Simulation summary

bare monoclinic HfO2(-111), surface Hf atom (bonded to 6 O, and to N of the adsorbate; 0.9 Å below the adsorbate-free surface's top heavy atom) beside reacted SiMe2(NMe2)2 (split into C4H12NSi (on Hf and O) and C2H6N (on Hf)), coverage 0.76 per nm² / HSE06 ΔSCF on r²SCAN+rVV10 geometries (remark: its lab check passed, but had no case like this; its calibration, in a metal, may not carry over; other products may be lower; less sure for a transition metal in a compound) / hafnium 4f7/2 ionisation energy referred to the adsorbate-free surface's vacuum level after calibration against a single measured line: 21.85 eV